Simulation summary

## F-doped Σ3 (112)[1$\bar{1}$0] symmetric tilt grain boundary in bcc Ta, most favorable interstitial site, 1 solute per 0.80 nm² of boundary
DFT-r2SCAN results
remark: this method missed its lab check
solute binding energy relative to an interstitial site in bulk Ta, negative if bound: -0.27 eV